the reaction Al(acac)Cl* → AlCl* + acac* on Al-terminated θ-CuAl2(001), acac: acetylacetonate; harmonic transition-state theory on rev-vdW-DF2 (remark: this method missed its lab check on barriers; the surface itself rearranges; DFT didn't follow the whole path); log10 of the forward rate constant in s⁻¹ (200 °C): 5.0; log10 of the forward rate constant in s⁻¹ (300 °C): 6.4; log10 of the forward rate constant in s⁻¹ (400 °C): 7.3; log10 of the backward rate constant in s⁻¹ (300 °C, per site at unit coverages): 11.1